DFT results

TiTaSi in P31m, Sb substituting for Si (6-fold site), 1 in 9 by BEEF-vdW (remark: doubtful: the average over energy may be far from the value at the Fermi level itself, and can even change the other way) => density of states within about 0.4 eV of the Fermi energy 0.803 states/eV per atom
cubic MoNi7 in Fm-3m, cubic, neutral molybdenum on the nickel site (Mo_{Ni}) (next to 12 Ni), 32-atom supercell by GGA-PBEsol => density of states within about 0.4 eV of the Fermi energy 1.274 states/eV per atom, spin polarization near the Fermi level -7.22 %, maximum spin magnetic moment on a single atom 0.357 Bohr magnetons
Yb7Au3 in P63mc, neutral Yb interstitial, 40-atom cell by v2-sregTM => density of states within about 0.4 eV of the Fermi energy 0.644 states/eV per atom
tetragonal RuIr6Ni in P4/mmm, tetragonal by optPBE-vdW => density of states within about 0.4 eV of the Fermi energy 1.067 states/eV per atom
Ti2NbSi2 in P4/mbm by optB88-vdW => density of states within about 0.4 eV of the Fermi energy 0.538 states/eV per atom
monoclinic SnGe5 in P2_1/m, monoclinic by optB88-vdW => density of states within about 0.4 eV of the Fermi energy 0.077 states/eV per atom
Cu3Au-type VPt3, vanadium-site chromium (Cr_{V}), 1 in every 8 substituted by GGA-PBEsol => density of states within about 0.4 eV of the Fermi energy 1.005 states/eV per atom, spin polarization near the Fermi level 61.97 %, net spin magnetisation per cell 11.23 Bohr magnetons, maximum spin magnetic moment on a single atom 3.131 Bohr magnetons
hexagonal W2TiMoTe8 in P-6m2, hexagonal, neutral tungsten monovacancy (V_{W}), 36-atom supercell by BEEF-vdW => density of states within about 0.4 eV of the Fermi energy 0.539 states/eV per atom
rhombohedral NbCoNi3Ag in R3m, rhombohedral by DFT-LDA => density of states within about 0.4 eV of the Fermi energy 0.855 states/eV per atom, modulus of rigidity (Hill average) 113.0 GPa, Young's modulus (Voigt–Reuss–Hill average) 294.0 GPa, highest Gamma-point phonon wavenumber of the calculated cell 419.7 cm^-1, enthalpy of mixing ΔH_mix from the F-43m end members NbCo4Ag and NbNi4Ag 5.172 meV atom⁻¹, Poisson's ratio (Hill) 0.301
triclinic Zr3Ge in P1, triclinic, neutral native zirconium interstitial (Zr_{i}), 32-atom supercell by TASK => density of states within about 0.4 eV of the Fermi energy 0.755 states/eV per atom
orthorhombic Sc2SbSe in Pnma, orthorhombic by GGA-PBEsol => density of states within about 0.4 eV of the Fermi energy 0.502 states/eV per atom, modulus of rigidity (Hill average) 45.86 GPa, Young's modulus (Voigt–Reuss–Hill average) 115.0 GPa, Poisson's ratio (Hill) 0.253, longitudinal sound velocity v_l (polycrystalline) 5.091 km s⁻¹, polycrystalline shear wave velocity 2.925 km s⁻¹
tetragonal iridium in I4/mmm, tetragonal, arsenic on a lattice site (As_{Ir}), 1 in every 36 substituted by rev-vdW-DF2 => density of states within about 0.4 eV of the Fermi energy 0.978 states/eV per atom
triclinic Ta3Nb2TiC6 in P1, triclinic, neutral niobium monovacancy (V_{Nb}) (site 1 of 2), 24-atom supercell by HSE => density of states within about 0.4 eV of the Fermi energy 0.211 states/eV per atom
Ca8As5Se in I-4, neutral As interstitial, 28-atom cell by r2SCAN+SOC => density of states within about 0.4 eV of the Fermi energy 0.225 states/eV per atom
tetragonal LaCoIn5 in P4/mmm, tetragonal, neutral lanthanum on the indium site (La_{In}) (12-fold site), 28-atom supercell by DFT-LDA => density of states within about 0.4 eV of the Fermi energy 0.602 states/eV per atom
cubic Mn3Fe8Si5 in Pm-3m, cubic, neutral silicon on the iron site (Si_{Fe}), 32-atom supercell by r²SCAN (remark: doubtful) => density of states within about 0.4 eV of the Fermi energy 0.477 states/eV per atom, spin polarization near the Fermi level 71.72 %, net spin magnetisation per cell 20 Bohr magnetons, maximum spin magnetic moment on a single atom 2.960 Bohr magnetons
trigonal Y3PdAg2 in P-3m1, trigonal by optPBE-vdW => density of states within about 0.4 eV of the Fermi energy 0.740 states/eV per atom
tetragonal BaGa in I4/mmm, tetragonal, gallium-site tin (Sn_{Ga}), 25% Sn substitution by optB88-vdW (remark: doubtful: the cells may differ in a second way, such as a distortion that only some of them made, so their differences needn't come from the stated change) => density of states within about 0.4 eV of the Fermi energy 0.707 states/eV per atom
tetragonal NpFe4Al8 in I4/mmm, tetragonal by DFT-LDA => density of states within about 0.4 eV of the Fermi energy 1.120 states/eV per atom, spin polarization near the Fermi level 33.48 %, maximum spin magnetic moment on a single atom 3.251 Bohr magnetons
trirutile WV2O6, tungsten-site cadmium (Cd_{W}), 1 in every 4 substituted by MS-B86bl => density of states within about 0.4 eV of the Fermi energy 0.306 states/eV per atom, spin polarization near the Fermi level 93.11 %, net spin magnetisation per cell 12 Bohr magnetons, maximum spin magnetic moment on a single atom 1.632 Bohr magnetons
cubic TiAuZn2 in Fm-3m, cubic by BLYP => density of states within about 0.4 eV of the Fermi energy 0.805 states/eV per atom
tetragonal La2Ni2Ga in P4/mbm, tetragonal, nickel-site cobalt (Co_{Ni}), 1 in every 12 substituted by r²SCAN => density of states within about 0.4 eV of the Fermi energy 0.702 states/eV per atom
cubic Cu4SnSb in F-43m, cubic by TPSS => density of states within about 0.4 eV of the Fermi energy 0.328 states/eV per atom
rhombohedral Pt2PdSi4 in R-3m, rhombohedral, platinum-site silver (Ag_{Pt}), 1 in every 8 substituted by r2SCAN+SOC => density of states within about 0.4 eV of the Fermi energy 0.295 states/eV per atom